{"compound": "MnSn4", "space_group": "#69", "method": "HSE", "net magnetization [μB per atom]": 0.00}
{"compound": "InMnVF6", "space_group": "#149", "method": "LDA", "net magnetization [μB per atom]": 0.78}
{"compound": "NiGaAl", "space_group": "#216", "system": "on the lattice of CuGaAl", "method": "LDA", "net magnetization [μB per atom]": 0.00}
{"compound": "ZrVBr6", "space_group": "P-31m", "method": "r²SCAN+D3(BJ)", "net magnetization [μB per atom]": 0.00}
{"compound": "CoNiAgCu", "space_group": "#25", "method": "r²SCAN+rVV10", "net magnetization [μB per atom]": 0.63}
{"compound": "Sc2Mn2Ni3Rh", "space_group": "#69", "method": "LDA", "net magnetization [μB per atom]": 1.04}
{"compound": "MnPt5", "space_group": "#65", "method": "r²SCAN+rVV10", "net magnetization [μB per atom]": 0.87}
{"compound": "Ce2O2Se", "space_group": "P-3m1", "system": "on the lattice of Ce2O2S", "method": "PBEsol+SOC", "net magnetization [μB per atom]": 0.36}
{"compound": "Mn3FeNi2", "space_group": "#123", "system": "+3% biaxial strain in the (110) plane, other dimensions held", "method": "r²SCAN", "net magnetization [μB per atom]": 2.62}
{"compound": "LaMnFePb2", "space_group": "#119", "method": "PBEsol+SOC", "remark": "not the ground state", "net magnetization [μB per atom]": 1.26}
{"compound": "Fe7Pd", "space_group": "R-3m", "method": "AM05", "net magnetization [μB per atom]": 2.36}
{"compound": "ScMnAsO", "space_group": "#129", "system": "+1% biaxial strain in the (001) plane", "method": "HISS", "net magnetization [μB per atom]": 1.19}